DFT results

At the scalar-relativistic PBE0 level, an isolated pair of neutral Si and Sr atoms (lowest electronic state found, head-on collision, by centre-of-mass energy) (remark: not checked against measurements) shows a distance of closest approach r0 at E = 1 eV of 2.129 angstrom, a distance of closest approach r0 at E = 3 eV of 1.919 angstrom, a distance of closest approach r0 at E = 10 eV of 1.611 angstrom, a distance of closest approach r0 at E = 30 eV of 1.334 angstrom, a distance of closest approach r0 at E = 100 eV of 1.036 angstrom and a distance of closest approach r0 at E = 300 eV of 0.750 angstrom. At the scalar-relativistic MP2 level, the silicon–niobium neutral-atom pair in isolation (lowest-lying state found, central collision (b = 0), energy in the centre-of-mass frame) (remark: not checked against measurements) shows a distance of closest approach r0 at E = 1 eV of 1.742 angstrom, a distance of closest approach r0 at E = 3 eV of 1.661 angstrom, a distance of closest approach r0 at E = 10 eV of 1.491 angstrom, a distance of closest approach r0 at E = 30 eV of 1.274 angstrom, a distance of closest approach r0 at E = 100 eV of 1.014 angstrom and a distance of closest approach r0 at E = 300 eV of 0.757 angstrom.